DFT results

Task: estimate the scalar-relativistic CCSD(T) result for the isolated neutral Al–Ir diatomic system (lowest state identified, atoms colliding head-on, vs. initial relative kinetic energy) (remark: not checked against measurements; lacks spin-orbit coupling, which matters here).
Answer: distance of closest approach (at 1 eV) 1.711 Å, distance of closest approach (at 3 eV) 1.643 Å, distance of closest approach (at 10 eV) 1.486 Å, distance of closest approach (at 30 eV) 1.281 Å and distance of closest approach (at 100 eV) 1.028 Å

Task: estimate the ωB97M-V//ωB97X-D3(BJ) result for the gas-phase electron-impact dissociative ionization HOI + e⁻ → H⁺ + IO + 2e⁻ (remark: not checked against measurements).
Answer: thermochemical threshold energy at 0 K 17.61 eV